Formula & Space group & System & Method & Result \\
\hline
orthorhombic BaBi2O6 & Fddd & - & r²SCAN & modulus of the bismuth nuclear quadrupole coupling e²Qq/h 144 MHz; highest Bi NQR frequency 22.9 MHz \\
tetragonal BaIr4Si4 & I4/m & 193Ir nuclear gamma resonance (NGR) spectrum & r²SCAN & chemical isomer shift of Ir relative to iridium metal 0.20 mm/s \\
monoclinic Au4AlGe & C2/c & - & r²SCAN & average Bader charge of Au -0.60 e; average Bader charge of Al 1.91 e; average Bader charge of Ge 0.51 e \\
orthorhombic RbLaBeSe3 & Cmcm & - & HSE06 & calculated lowest direct bandgap 3.19 eV; calculated band-gap energy (incl. SOC) 3.00 eV \\
tetragonal Ru4RhGa5 & P4/mmm & - & r²SCAN & plasma frequency ω_p 6.16 eV; √⟨v_F²⟩ 5.24 ×10⁵ m/s; ρλ 8.32 ×10⁻¹⁶ Ω m²; smallest principal plasma frequency 5.16 eV; maximum plasma energy ħω_p 6.60 eV; resistivity–mean free path product along the best axis 7.05 ×10⁻¹⁶ Ω m² \\
tetragonal MgRh3In2 & P4/mmm & - & r²SCAN & V_zz at the Mg nucleus 0.25 ×10²¹ V/m²; Mg quadrupolar asymmetry parameter η_Q 0.00; modulus of the magnesium nuclear quadrupole coupling e²Qq/h 1.19 MHz; highest Mg NQR frequency 0.356 MHz; V_zz at the In nucleus -1.21 ×10²¹ V/m²; In quadrupolar asymmetry parameter η_Q 0.00 \\
monoclinic Na3Ac2UTe6 & C2/m & - & r2SCAN+rVV10 & atomic volume 35.2 Å³ per atom \\
tetragonal La2Ir4Sn3Sb & P-4m2 & - & r²SCAN & mean La Bader volume 22.0 Å3; mean Ir Bader volume 24.7 Å3; mean Sn Bader volume 18.7 Å3; mean Sb Bader volume 20.3 Å3 \\